Calculated properties

* Er₅Si₃ on top of Si (100), with Se segregation: r²SCAN areal energy density of the interface -0.04 J m-2
* Al₀.₄₃₇₅Ga₀.₅₆₂₅As₀.₀₆₂₅Sb₀.₉₃₇₅/AlSb heterojunction (substrate: GaSb(110)): HSE06+SOC CBO (AlSb relative to Al₀.₄₃₇₅Ga₀.₅₆₂₅As₀.₀₆₂₅Sb₀.₉₃₇₅) 0.132 eV, VBO (Al₀.₄₃₇₅Ga₀.₅₆₂₅As₀.₀₆₂₅Sb₀.₉₃₇₅ relative to AlSb) 0.196 eV, calculated energy gap of Al₀.₄₃₇₅Ga₀.₅₆₂₅As₀.₀₆₂₅Sb₀.₉₃₇₅ 1.105 eV, calculated energy gap of AlSb 1.433 eV
* monoclinic Y₂SiO₅ (101̄)/hexagonal CuI (101̄0) interface: r2SCAN+rVV10 with HSE06 band edges VBO (Y₂SiO₅ relative to CuI) -3.23 eV, CBO (Y₂SiO₅ relative to CuI) 0.73 eV
* crystalline NbTaC₂ on a HfSiO₄ substrate, with 7 O/nm² at the interface: r2SCAN with HSE06 band edges (remark: a learned potential made the glass; doubtful) hole injection barrier 4.312 eV
* film of hexagonal BN (0001) on triclinic HfZrO₄ (101) [baddeleyite (-101)]: r2SCAN+rVV10 work of separation (WoS) 0.53 J m-2, d_min (film–substrate) 1.52 Å, dipole potential step across the interface 0.64 eV
* film of cubic Bi₂Sn₂O₇ (110) on rhombohedral LaAlO₃ (112̄0): r2SCAN+rVV10 work of separation (WoS) 1.26 J m-2, d_min (film–substrate) 1.86 Å, dipole potential step across the interface -0.48 eV
* film of cubic RuAl (110) on cubic MgAl₂O₄ (110): r2SCAN+rVV10 d_min (film–substrate) 1.86 Å, dipole potential step across the interface 0.83 eV
* Ti₂In₅ on top of 4H-SiC (0001): r²SCAN areal energy density of the interface 1.51 J m-2
* InP/In₀.₆₂₅Al₀.₂₅Ga₀.₁₂₅As heterojunction (substrate: InP(001)): HSE06+SOC CBO (In₀.₆₂₅Al₀.₂₅Ga₀.₁₂₅As relative to InP) -0.116 eV, VBO (InP relative to In₀.₆₂₅Al₀.₂₅Ga₀.₁₂₅As) -0.344 eV, calculated energy gap of InP 1.384 eV, calculated energy gap of In₀.₆₂₅Al₀.₂₅Ga₀.₁₂₅As 0.924 eV
* Sr₀.₅Ca₀.₅SnO₃/SrHfO₃ heterojunction (substrate: Sr₀.₅Ca₀.₅SnO₃(001)): a dielectric-dependent hybrid+SOC VBO (Sr₀.₅Ca₀.₅SnO₃ relative to SrHfO₃) -0.279 eV, calculated energy gap of Sr₀.₅Ca₀.₅SnO₃ 4.622 eV, calculated energy gap of SrHfO₃ 6.322 eV
* VPt on top of H-terminated diamond (100): r²SCAN areal energy density of the interface 2.52 J m-2
* Cu(111) on ZrO2(210) (polar orthorhombic hafnia structure): r2SCAN+rVV10 interlayer distance at the interface 1.79 Å
* ScGa on top of Ge (111): r²SCAN areal energy density of the interface 0.35 J m-2
* film of δ-NbN (100) on tetragonal TeO₂ (101): r2SCAN+rVV10 d_min (film–substrate) 1.78 Å, dipole potential step across the interface -0.85 eV
* film of trigonal CaMg₂As₂ (101̄1) on tetragonal AlInP₂ (100) [zincblende (110)]: r2SCAN+rVV10 work of separation (WoS) 0.58 J m-2, d_min (film–substrate) 2.50 Å, dipole potential step across the interface -1.32 eV
* film of cubic YZn (110) on cubic ZnSe₂ (110): r2SCAN+rVV10 (remark: this method failed a lab check: work of separation) work of separation (WoS) 3.31 J m-2
* film of B2 TiTc (100) on orthorhombic As₂O₅ (100): r2SCAN+rVV10 (remark: this method failed a lab check: work of separation) work of separation (WoS) 6.23 J m-2
* interstitial Cl at the MoSi₂(110)/Si(001) interface, 1.12×10¹⁴ per cm²: r²SCAN (remark: another sort of site lies lower; an idealized interface; this method failed its lab check) energy change on moving from the main interface site to an interstitial site in the bulk of silicon 2.37 eV, interfacial interstitial energy relative to the main interface site 0.00 eV, ΔE(X_Si, interface) vs. main interface site -0.36 eV, ΔE (main interface site → interstitial site in bulk MoSi₂) 7.89 eV, energy change on moving the impurity from the main interface site to the Si site in the bulk of MoSi₂ 3.74 eV
* Pnma SrCO3(101) on Fd-3m C(100): r2SCAN+rVV10 work of separation (WoS) 0.19 J m-2, d_min (film–substrate) 1.49 Å, dipole potential step across the interface -2.33 eV
* Co3Pt on amorphous ZrO2: r²SCAN (remark: a learned potential made the glass) electrode work function (WF) after interface cleavage 4.524 eV, W_sep (unrelaxed) 1.760 J m-2
* Ir₃Hf on a SiO₂ substrate: r²SCAN (remark: a learned potential made the glass) metal gate effective work function 4.316 eV, electrode work function (WF) after interface cleavage 4.043 eV
* AlPO₄ on top of GaN: r²SCAN (remark: a learned potential made the glass) ρ (insulator) 2.137 g/cm³, high-frequency dielectric constant of the insulator 2.068
* film of hexagonal Co (0001) on cubic SrF₂ (111): r2SCAN+rVV10 (remark: this method failed a lab check: work of separation) work of separation (WoS) 0.75 J m-2
* ScGa₃ on top of AlGaN₂ (0001): r²SCAN areal energy density of the interface 0.50 J m-2
* film of trigonal La₂O₃ (011̄1) on HfO₂ (010) (Pbca): r2SCAN+rVV10 work of separation (WoS) 2.25 J m-2, d_min (film–substrate) 1.97 Å, dipole potential step across the interface -1.47 eV
* film of zircon-type CaCrO₄ (100) on cubic Ge (111): r2SCAN+rVV10 work of separation (WoS) 0.87 J m-2, d_min (film–substrate) 1.88 Å, dipole potential step across the interface 0.53 eV
* I41/a NbO2(100) on F-43m SiC(110): r2SCAN+rVV10 work of separation (WoS) 2.55 J m-2, d_min (film–substrate) 1.68 Å, dipole potential step across the interface -1.28 eV
* Ge0.90625Sn0.09375/Zn0.5Cd0.5S0.25Se0.75 on In0.6875Al0.3125P(110): HSE06+SOC VBO (Ge₀.₉₀₆₂₅Sn₀.₀₉₃₇₅ relative to Zn₀.₅Cd₀.₅S₀.₂₅Se₀.₇₅) 1.617 eV, calculated energy gap of Ge₀.₉₀₆₂₅Sn₀.₀₉₃₇₅ 0.298 eV, calculated energy gap of Zn₀.₅Cd₀.₅S₀.₂₅Se₀.₇₅ 1.903 eV
* Fm-3m Mg2Ge(111) on R-3 MgTiO3(0001): r2SCAN+rVV10 work of separation (WoS) 1.13 J m-2, d_min (film–substrate) 2.02 Å, dipole potential step across the interface 0.89 eV
* Fm-3m CdO(100) on P21/c ZrO2(11-1): r2SCAN+rVV10 work of separation (WoS) 1.12 J m-2, d_min (film–substrate) 2.12 Å, dipole potential step across the interface -1.67 eV
* Im-3m W(110) on I-42d ZnSiAs2(110): r2SCAN+rVV10 with HSE06 band edges (remark: this method failed a lab check: a barrier's change between two metals on one substrate) electron injection barrier 0.73 eV, hole injection barrier 0.97 eV
* I-42d MgSiAs2(101) on I-42d ZnGeAs2(101), fit 3: HSE (remark: not checked against measurements) VBO (MgSiAs₂ relative to ZnGeAs₂) -0.56 eV, CBO (MgSiAs₂ relative to ZnGeAs₂) 0.14 eV